| formula | space group | system | functional | result |
|---|---|---|---|---|
| Ba3Ir2O9 | R-3m, No. 166 | - | DFT-r2SCAN | E_f -1.90 eV/atom |
| half-Heusler MgCuSb | - | - | DFT-r2SCAN | magnetic moment per atom 0.00 μ_B/atom |
| Hf3Al2 | P42/mnm, No. 136 | (310) slab | DFT-r2SCAN | E_surf 1.96 J/m2 |
| Ruddlesden–Popper Ba3Sn2O7 | - | - | AMSET without the carriers' screening of phonons (r²SCAN's bands fitted to HSE06's, with spin-orbit coupling) | fraction of electron scattering due to polar phonons in the pure crystal at 900 K 98 %; ratio of the maximum n-type power factor along the best axis to the worst-axis power factor at the same carrier concentration (AMSET, 900 K) 65.8; AMSET power factor at 900 K and optimal electron doping along the most favourable axis 3.3 μW/(cm K²); n-type electrical conductivity from AMSET at a carrier density of 10¹⁹ cm⁻³ and T = 900 K 12 S/cm; electron mobility at n = 10¹⁹ cm⁻³ and 900 K (AMSET) 7 cm²/(V s) |